Computed values

Within r2SCAN, Sc₃BO₂ (P6₃/mmc, no. 194) is found to have a modulus of rigidity of 85 GPa and a Young's modulus of 217 GPa.

Ta₄Ti₄Sc₁₇C₂₁ (P1̄, no. 2) was studied in r2SCAN, where its modulus of rigidity equals 120 GPa and its Young's modulus equals 285 GPa.

Within r²SCAN+rVV10, Sc6GeS3 (P21/m) is found to have a modulus of rigidity of 46 GPa and a Young's modulus of 118 GPa.

GaNi₂NaO₆ (Pmm2, no. 25) was studied in r²SCAN+U+rVV10, where its modulus of rigidity equals 34 GPa and its Young's modulus equals 88 GPa.